{"compound": "low-density non-crystalline InGaZnO₄ (mass density 4.75 g/cm³)", "system": "Ga atom (bonded to 4 O; 3.39 Å from the defect) at interstitial H (charge +1; as a hydroxyl; nearest metals Zn at 2.4 Å, Ga at 2.5 Å, Ga at 2.6 Å, In at 2.8 Å and In at 3.0 Å)", "method": "r²SCAN", "remark": "such values missed their lab check; a learned potential made the glass; includes a lasting rearrangement of the glass", "nuclear quadrupole coupling constant C_Q of ⁷¹Ga [MHz]": 13.7, "quadrupole asymmetry parameter η": 0.74}